With MACE-MPA-0 (machine-learned potential), we obtain for Ni2Nb [Fd-3m, No. 227] a volume of 13.1 Å^3/atom.
Calculations on Al3Ir4Hf [P4/mmm, No. 123] with PET-OMat-S (machine-learned potential) yield a volume of 14.8 Å^3/atom.
With HSE06, we obtain for Zn2HgTe3 [Imm2, No. 44] a volume of 30.9 Å^3/atom.
With MACE-MPA-0 (machine-learned potential), we obtain for IrSrGe2 [R-3m, No. 166] a volume of 21.8 Å^3/atom.